Calculated properties

Ti2PtSe6 (C2/m, monoclinic), at 6 GPa | optB86b-vdW | theoretical Eg 0.0 eV
IrPtAg2Al4 (P4mm, tetragonal) | MS-PBEl | theoretical Eg 0.0 eV